Compound; System; Theory; Remark; Shortest interfacial N-Hf bond, adsorbate N to substrate Hf [Å]; Closest H···F hydrogen-bonding contact, adsorbate N-H as donor [Å]; Maximum change in N–H bond length upon adsorption [Å]
NH3/m-HfO2(-111) adsorption system, fluorinated surface with 18.3 fluorine atoms/nm²; 0.76 intact molecules per nm²; r2SCAN+rVV10; "the surface is metastable, as it has a lower form; a bond of the surface opens"; 2.36; 1.90; 0.006